bixbyite yttrium oxide, Cu_Y, charge -2, on the Y site with 6 O at 2.25 to 2.33 Å by r2SCAN (remark: such values missed their lab check, which had only other elements) → Y 3d XPS binding energy shift from the pristine host (initial-state approximation, one atom 4.4 Å away from the defect center) -0.66 eV